First-principles data

Na2Mg3(SO4)3(OH)2·4H2O in Cmc21 by r²SCAN => K_0 17 GPa
Co2ZrIn in Fm-3m, cubic by r²SCAN => N(E_F) 0.28 per eV per atom